Calculated properties

## Cu6CaO8 (space group No. 225)
r2SCAN results
absorption of a small sphere in water (400 to 700 nm): 19 μm²/μm³
absorption of a small sphere in water (700 to 1350 nm): 11 μm²/μm³

## YSc2Zn2 (space group Cmcm)
r2SCAN results
absorption of a small sphere in water (400 to 700 nm): 18 μm²/μm³
absorption of a small sphere in water (700 to 1350 nm): 6.9 μm²/μm³

## U2O2Cl4F (space group No. 65)
r²SCAN+U results
field gradient Vzz (O): 2.66 ×10²¹ V/m²
field gradient's asymmetry (O): 0.07
quadrupole coupling size (O): 1.65 MHz
highest NQR line (O): 0.494 MHz
field gradient Vzz (Cl): 6.22 ×10²¹ V/m²
field gradient's asymmetry (Cl): 0.52

## RuPdBaO6 (space group No. 149)
r2SCAN results
absorption of a small sphere in water (400 to 700 nm): 13 μm²/μm³
absorption of a small sphere in water (700 to 1350 nm): 2.9 μm²/μm³

## CdAg4Ge2S7 (space group No. 9)
r2SCAN results
shear modulus: 14.8 GPa
Young's modulus: 40.6 GPa
Poisson ratio: 0.37
density: 4.78 g/cm³
hydrostatic bulk modulus: 52.5 GPa
universal anisotropy index: 0.29

## VAl2O5 (space group No. 63)
HSE06 results
sizes of the largest moments within atomic spheres (V): 0.78 μB

## YCa2SbO6 (space group No. 146)
r²SCAN with spin–orbit coupling results
valence spin splitting: 0.00 meV
conduction spin splitting: 0.00 meV

## CuCoMn4S8 (space group F-43m)
r2SCAN results
magnetisation: 0.58 T
spin polarisation at Fermi level: 100 %

## BiGa5Mg6 (space group No. 65)
r2SCAN results
states at the Fermi level: 0.36 per eV per atom

## La2Pd4AuAl3 (space group P-4m2)
r2SCAN results
mean Bader charge (La): 1.61 e
mean Bader charge (Pd): -1.61 e
mean Bader charge (Au): -0.85 e
mean Bader charge (Al): 1.36 e

## Rh3HfB (space group No. 221)
r2SCAN results
shear modulus: 111 GPa
Young's modulus: 289 GPa
Poisson ratio: 0.30
density: 12 g/cm³
hydrostatic bulk modulus: 243 GPa
universal anisotropy index: 0.22

## Sc3NiAu2 (space group P4/mmm)
r2SCAN results
elastic constant (C11): 163 GPa
elastic constant (C12): 86.7 GPa
elastic constant (C13): 96.1 GPa
elastic constant (C33): 163 GPa
elastic constant (C44): 46.9 GPa
elastic constant (C66): 44.8 GPa

## Sm2CuS2O14Te2 (space group No. 2)
r2SCAN results
remark: 4f levels left out
calculated least direct gap: 1.73 eV
calculated band gap with spin-orbit coupling: 1.73 eV

## Mg2Tl3SbTe6 (space group No. 12)
r²SCAN+rVV10 results
nearest neighbours (Mg–Te): 2.96 Å
nearest neighbours (Sb–Te): 3.04 Å
nearest neighbours (Tl–Te): 3.20 Å

## Cs2RbCd2F7 (space group I4/mmm)
r2SCAN results
electron mass (in the ab plane): 0.48 m_e
electron mass (along c): 0.57 m_e

## Zr3Sc (space group No. 194)
r2SCAN results
plasma frequency: 3.13 eV
rms Fermi velocity: 3.49 ×10⁵ m/s
resistivity times mean free path: 19.3 ×10⁻¹⁶ Ω m²
lowest plasma frequency: 3.09 eV
highest plasma frequency: 3.20 eV
resistivity times mean free path along best axis: 16.4 ×10⁻¹⁶ Ω m²